First-principles data

titanium tin oxide (Ti₃Sn₂O₁₀) (Cmm2) | DFT-HSE06 | calculated least direct gap 3.40 eV